Calculated properties

Sr3WO6 (C2/m), +2% biaxial strain in the (010) plane by r²SCAN0 => computed VBM–CBM gap 5.43 eV